DFT results

monoclinic Mg3Lu2O6 (No. 12) | PBE0 | theoretical energy band gap: 6.50 eV
rhombohedral Mo6LiNa3Se8 (No. 148) | HSE06 | theoretical smallest valence-to-conduction band separation at the same k-point: 1.96 eV | theoretical band gap with SOC: 1.89 eV
orthorhombic H2SiCO (No. 24) | r2SCAN+rVV10 | self-trapping energy of the hole polaron: 0.32 eV | hole polaron level depth (ε_pol − E_VBM): 1.35 eV
orthorhombic CoTaB (No. 62) | r2SCAN | formation energy: -0.57 eV per atom
eta carbide (Fe2C) | r2SCAN (remark: the magnetic order is undecided) | maximum atomic magnetic moment μ_max: 1.94 μB | magnetization: 1.58 T | abs(P(EF)): 67 % | energy by which FM order is favored over the best competing order: 3 meV per magnetic atom; vs experimental value: Fe2C (χ, C2/c): saturation moment per atom 1.17 μB
hexagonal MgSe (No. 194) | the study of doping limits (r2SCAN, against HSE06's band edges) | lowest Fermi level attainable by p-type doping, referenced to the VBM: -0.04 eV | n-type doping limit below the conduction band minimum: -0.05 eV | larger of the n-type and p-type doping limits: -0.04 eV
orthorhombic In2NH2S2Cl (No. 59) | HSE06+D3 | theoretical smallest valence-to-conduction band separation at the same k-point: 2.31 eV | theoretical band gap with SOC: 2.31 eV | ρ: 4.31 g/cc | formation energy with respect to competing phases: 75 meV atom⁻¹
hexagonal SnZnMg14 (No. 187) | r2SCAN | elastic shear modulus: 20 GPa | modulus of elasticity: 52 GPa
BaHf(PO4)2 (C2/m) | DD-r2SCANH with spin-orbit coupling | DD-r2SCANH minimum direct gap minus fundamental gap: 0.10 eV
CeTh3O8 (R-3m) | r2SCAN (on a learned potential's structures, which DFT didn't relax again where its forces were small, with any size correction from that potential's own relaxations) (remark: here with no correction for the supercell's size) | copper interstitial migration energy along the most favorable pathway: 2.41 eV
orthorhombic HgBaKS2F (No. 59) | r2SCAN+rVV10 | formation energy: -1.89 eV per atom
tetragonal GdAsO4 (No. 125) | r2SCAN | total magnetic moment per atom: 0.00 μB/atom
Fe2NiRhAs8 (P-1) | r2SCAN | formation energy: -0.28 eV per atom
(112) monoclinic LaSe2 surface (No. 14) | r2SCAN+rVV10 | specific surface energy: 0.75 J/m2
tetragonal Mn7MoSb4 (No. 99) | r2SCAN (remark: the magnetic order is undecided) | total magnetic moment per atom: 0.06 μB/atom
(001) triclinic MoAs2S surface (No. 2) | r2SCAN | specific surface energy: 0.40 J/m2